Calculated properties

r²SCAN+rVV10 shifted to the HSE06 gap gives CdHF (Fmmm) a computed optical absorption onset relative to E$_{g}$ of 0.00 eV, a threshold energy for direct absorption of 10 per micrometer of 2.94 eV, an α$_{direct}$ at λ = 589 nm of 5.4 per μm and a limiting efficiency of a 0.5-micrometre-thick solar cell based on the direct absorption spectrum of 30.8 %. DFT-r2SCAN gives BaInF5 (#14) an elastic modulus c$_{11}$ of 107 GPa, an elastic modulus c$_{12}$ of 25.3 GPa, an elastic modulus c$_{13}$ of 24.7 GPa, an elastic modulus c$_{22}$ of 84.1 GPa, an elastic modulus c$_{23}$ of 21.0 GPa and an elastic modulus c$_{33}$ of 93.9 GPa.